* tetragonal LaTiTaGe2 (I-4m2, No. 119): r2SCAN V/N 21 Å³ per atom
* tetragonal YZrRhIr (P4mm, No. 99): r2SCAN V/N 19 Å³ per atom
* rhombohedral Ba6RhPd2Au (R3, No. 146): r2SCAN V/N 40 Å³ per atom
* monoclinic Ti4Mn2In5 (P2/m, No. 10): r2SCAN V/N 19 Å³ per atom